First-principles data

Calculations on Ti4GaS8 (F-43m) with hybrid DFT (HSE06) yield a computed band gap of 0.00 eV.

With DFT (r2SCAN), we obtain for HgCdSeTe (P-4m2) (on the lattice of HgZnSeTe) a computed band gap of 0.32 eV.